First-principles data

- lead sulfide Pb4S7 (space group C2), temperature: 300, bands: hse06, carriers: holes, doping: 19: strained cells' levels (r2SCAN, without spin-orbit coupling) holes' deformation potential 2.8 eV
- Cs2KSb (space group P63/mmc), temperature: 300, bands: hse06, carriers: holes, doping: 19: strained cells' levels (r2SCAN, without spin-orbit coupling) holes' deformation potential 1.1 eV
- BaGe2As2 (space group P42mc), temperature: 900, bands: hse06, carriers: holes, doping: 19: strained cells' levels (r2SCAN, without spin-orbit coupling) holes' deformation potential 0.5 eV
- Ag3Ge5P6 (space group I-43m), temperature: 900, bands: hse06, carriers: holes, doping: 19: strained cells' levels (r2SCAN, without spin-orbit coupling) holes' deformation potential 3.2 eV
- Ag2BeGeTe4 (space group I-4), temperature: 900, bands: hse06, carriers: holes, doping: 19: strained cells' levels (r2SCAN, without spin-orbit coupling) holes' deformation potential 2.4 eV
- Ag3Ge2Si3P6 (space group I-43m), temperature: 900, bands: hse06, carriers: holes, doping: 19: strained cells' levels (r2SCAN, without spin-orbit coupling) holes' deformation potential 2.6 eV
- LaY3Rh3PtSbTe3 (space group R3m), temperature: 600, bands: hse06, carriers: holes, doping: 19: strained cells' levels (r2SCAN, without spin-orbit coupling) holes' deformation potential 2.0 eV
- Cu3TaSe2S2 (space group Cmm2), temperature: 600, bands: hse06, carriers: holes, doping: 19: strained cells' levels (r2SCAN, without spin-orbit coupling) holes' deformation potential 0.7 eV
- CsIn5Te8 (space group P2), temperature: 600, bands: hse06, carriers: holes, doping: 19: strained cells' levels (r2SCAN, without spin-orbit coupling) holes' deformation potential 1.7 eV
- Se8S (space group C2), temperature: 600, bands: hse06, carriers: holes, doping: 19: strained cells' levels (r2SCAN, without spin-orbit coupling) holes' deformation potential 1.6 eV
- RbRh5S8 (space group C2/m), temperature: 600, bands: hse06, carriers: holes, doping: 19: strained cells' levels (r2SCAN, without spin-orbit coupling) holes' deformation potential 1.1 eV
- Ag2CdGeS4 (space group I-42m), temperature: 900, bands: hse06, carriers: holes, doping: 19: strained cells' levels (r2SCAN, without spin-orbit coupling) holes' deformation potential 2.5 eV